Calculated properties

cubic Ti2WIn (Fm-3m) was studied in r²SCAN, where its shear modulus of elasticity equals 51.9 GPa and its modulus of elasticity equals 140 GPa.
Within r2SCAN+rVV10, Rb3VO(CO3)(O2)2 (Cm) is found to have a shear modulus of elasticity of 13 GPa and a modulus of elasticity of 34 GPa.
Experimentally, Pt (Fm-3m) has a shear modulus of 61 GPa (polycrystal, 291 K, pure, cast). Experimentally, Pt (fcc, Fm-3m) has a Young's modulus of 173 GPa (293 K). Within r²SCAN, cubic platinum (Fm-3m) (nonmagnetic calculation) is found to have a shear modulus of elasticity of 50 GPa and a modulus of elasticity of 142 GPa.
Within r2SCAN+rVV10, orthorhombic ordered Hg0.6Zn0.4Te (Imm2) is found to have a shear modulus of elasticity of 17 GPa and a modulus of elasticity of 46 GPa.
L21 ScPt2In was studied in r²SCAN, where its shear modulus of elasticity equals 28 GPa and its modulus of elasticity equals 78 GPa.
When Mo2BC (Cmcm) is measured, the Young's modulus is 460 GPa (orthorhombic). orthorhombic molybdenum boron carbide (Cmcm) was studied in GGA-PBE, where its shear modulus of elasticity equals 187.1 GPa and its modulus of elasticity equals 469 GPa.
Within r2SCAN+rVV10, orthorhombic GdNiZnGa3 (Cmcm) is found to have a shear modulus of elasticity of 62 GPa.
TaCo4P3 (Imm2) was studied in r²SCAN, where its shear modulus of elasticity equals 65 GPa and its modulus of elasticity equals 178 GPa.
Within GGA-PBE, orthorhombic MgIn3 (Pmmn) is found to have a shear modulus of elasticity of 4 GPa and a modulus of elasticity of 11 GPa.
rhombohedral Ta2FePtSn2 (R3m) (nonmagnetic calculation) was studied in r²SCAN, where its shear modulus of elasticity equals 81 GPa and its modulus of elasticity equals 212 GPa.
triclinic NaTiF5 (P-1) was studied in r2SCAN+rVV10, where its shear modulus of elasticity equals 13.8 GPa and its modulus of elasticity equals 34.2 GPa.
Within r²SCAN, cubic Cu3ScAl4O12 (Im-3) is found to have a shear modulus of elasticity of 151 GPa and a modulus of elasticity of 374 GPa.
orthorhombic Zr2Ta3Os2Ir3 (Immm) was studied in GGA-PBE, where its shear modulus of elasticity equals 65 GPa and its modulus of elasticity equals 177 GPa.
NaBiTi2O6 (P4mm) was studied in r2SCAN+rVV10, where its shear modulus of elasticity equals 40.8 GPa and its modulus of elasticity equals 106 GPa.
Within r²SCAN, rhombohedral Hf2Nb2N3 (R-3m) (nonmagnetic calculation) is found to have a shear modulus of elasticity of 109 GPa and a modulus of elasticity of 287 GPa.
trigonal Li2LuAsS (P3m1) was studied in r²SCAN, where its shear modulus of elasticity equals 43.1 GPa and its modulus of elasticity equals 103 GPa.
Within r²SCAN, hexagonal LiRh6SiP3 (P-6m2) is found to have a shear modulus of elasticity of 69 GPa and a modulus of elasticity of 188 GPa.
cubic IrZn (Pm-3m) was studied in r²SCAN, where its shear modulus of elasticity equals 91 GPa and its modulus of elasticity equals 241 GPa.
Within r²SCAN, orthorhombic EuScAl2O6 (Pmc2_1) is found to have a shear modulus of elasticity of 122 GPa and a modulus of elasticity of 308 GPa.
trigonal palladium difluoride (P-31m) was studied in r²SCAN, where its shear modulus of elasticity equals 23.9 GPa and its modulus of elasticity equals 66 GPa.
Within r²SCAN, tetragonal Pt3AgZn4 (I4/mmm) is found to have a shear modulus of elasticity of 63 GPa and a modulus of elasticity of 170 GPa.
Within r²SCAN, orthorhombic UTc2 (Cmcm) is found to have a shear modulus of elasticity of 20 GPa and a modulus of elasticity of 58 GPa.
hexagonal SrEuAs2 (P-62m) was studied in r2SCAN+rVV10, where its shear modulus of elasticity equals 26 GPa and its modulus of elasticity equals 66 GPa.
cubic NiBeSi (F-43m) was studied in GGA-PBE, where its shear modulus of elasticity equals 32 GPa and its modulus of elasticity equals 90 GPa.